{"formula": "α-Si3N4", "case": "(0001)-plane biaxial strain: +1%", "xc": "GFN1-xTB (tight binding)", "hole effective mass m_h* harmonically averaged over directions [m0]": 2.510}